InGaZnO4 (amorphous, quench rate = 270 K/ps), Ga atom (bonded to 4 O; 3.81 Å from the defect) at interstitial H (charge -1; as H on metal; nearest metals Zn at 1.7 Å, In at 1.9 Å, Ga at 2.9 Å, In at 3.1 Å and Ga at 3.5 Å) | r2SCAN (remark: not checked against measurements; a learned potential made the glass; usually not the lowest form at this charge; includes a lasting rearrangement of the glass; without the cell's charged background, about 0.2 eV higher per unit of positive charge; with the core hole its sign may differ) | initial-state Ga 1s core-level binding energy shift relative to the Ga average in the defect-free film 0.20 eV | initial-state contribution to the Ga 1s binding energy shift, referenced to the same atom with no defect present 0.01 eV